Simulation summary

| formula | case | functional | remark | Cu 2p3/2 XPS peak position on a Fermi-referenced binding-energy scale calibrated with one measured line [eV] | Cu 2p3/2 chemical shift referenced to the substrate's own Cu 2p3/2 line [eV] |
|---|---|---|---|---|---|
| clean Cu(111) | surface Cu atom (bonded to 9 Cu, and to Si of the adsorbate; 0.1 Å above the adsorbate-free surface's top heavy atom; one of 2 alike) beside the adsorbed product of the step SiMe3(NMe2) → SiMe3* + NMe2*, adsorbate coverage of 1.14 per nm² | RPBE ΔSCF on r²SCAN+rVV10 geometries | its lab check passed, but had no case like this; the product may have lower forms | 932.70 | -0.11 |